[PET-OMat-S (machine-learned potential)] ordered Sc2In0.5Al0.25Ga0.25 in Imm2, orthorhombic: V/N = 22 A^3/atom